First-principles data

With DFT-HSE06, we obtain for C substituting for N in Zn4P6N12Se (space group I-43m) (1 in 24) a calculated largest gap near EF of 2.845 eV, a calculated ε(lowest unoccupied) − ε(highest occupied) of 2.456 eV, a net spin magnetic moment per cell of 1 Bohr magnetons and a maximum atom-resolved spin moment of 0.446 Bohr magnetons.
Calculations on the neutral Al self-interstitial (Al_i) in Ni6AlTe2 (space group Cm) (supercell of 36 atoms) with DFT-HSE06 (remark: doubtful: a label or description may not fit the structure that was computed) yield a N(E) within ~0.4 eV of EF of 0.364 states/eV per atom.
With AM05, we obtain for Ca replacing In (Ca_In) in CsCl-type PdIn (site fraction 1/16) (remark: doubtful: it includes the strain energy of another functional's geometry) a substitutional energy of -0.47 eV.
With r²SCAN0+SOC, we obtain for Ta replacing Sc (Ta_Sc) (6-fold site) in ScO (space group R-3m) (dopant: Ta, 7.14%) (remark: doubtful: the cell isn't fully relaxed) a calculated largest gap near EF of 0.792 eV and a calculated ε(lowest unoccupied) − ε(highest occupied) of 0.792 eV.